Within PBEsol, silica (space group C222<sub>1</sub>) (-1% biaxial strain in the (001) plane) is found to have an E(ε) − E(0) of 0.633 meV/atom and an average of the two in-plane principal stresses (tension taken as positive) of -0.803 GPa.

Within PBE, BeZnO<sub>2</sub> (beryllium zinc oxide) (space group Pmn2<sub>1</sub>) (-1% biaxial strain in the (001) plane) is found to have an E(ε) − E(0) of 2.069 meV/atom and an average of the two in-plane principal stresses (tension taken as positive) of -3.350 GPa.

Within PBE, copper scandium oxide (space group P3m1) (on the lattice of CuGaO2) is found to have a mean Fermi speed of 1.476 10⁵ m/s.

Within r2SCAN, TaNbN2 (space group C2/m) (at 3 GPa) is found to have a mean density of states in a window of roughly ±0.2 eV centred on E<sub>F</sub> of 0.298 states/eV per atom.

Al<sub>3</sub>AsSb<sub>2</sub> (space group P3m1) (-3% biaxial strain in the (11-20) plane) was studied in PBE0 (remark: doubtful: it includes the strain energy of another functional's geometry), where its E(ε) − E(0) equals 9.837 meV/atom.

Within PBE, a sheet of GaS (+1.2% biaxial strain in its plane) is found to have an E(ε) − E(0) of 2.173 meV/atom and a mean normal membrane stress (tension positive) of 1.149 N/m.

Within PBE, Al<sub>2</sub>Ga<sub>2</sub>GeO<sub>8</sub> (space group C2/m) (-2.4% uniaxial strain along [001]) is found to have a d<sub>max</sub> from O to its first coordination shell of 1.956 Å and a mean transverse strain ε<sub>trans</sub> of 0.706 %.

Na<sub>5</sub>NiO<sub>2</sub>S (space group P4/mmm) (+2% biaxial strain in the (100) plane, other dimensions held) was studied in MACE-MPA-0 (machine-learned potential), where its E(ε) − E(0) equals 3.996 meV/atom and its average of the two in-plane principal stresses (tension taken as positive) equals 1.535 GPa.